Computed values

amorphous In-Ga-Zn oxide (In:Ga:Zn = 3:1:1), Ga atom (bonded to 4 O; 3.40 Å from the defect) at interstitial H (charge +1; as a hydroxyl; nearest metals Ga at 2.6 Å, In at 2.6 Å, In at 2.6 Å, In at 3.0 Å and Zn at 3.2 Å) by LAK on r²SCAN geometries (remark: such values missed their lab check; a learned potential made the glass) -> quadrupole coupling C_Q of ⁷¹Ga 25.3 MHz